Q: What does rev-vdW-DF2 give for atomic C on the ferromagnetic Co(0001) surface (C coverage 2.1 atoms/nm², lowest-energy site)?
A: The vertical offset of C above the highest atoms of the clean substrate is 1.01 Å, the shortest C–Co distance is 1.78 Å, the QTAIM charge of C is -0.57 e and the change in slab magnetic moment Δμ is -2.0 μ_B.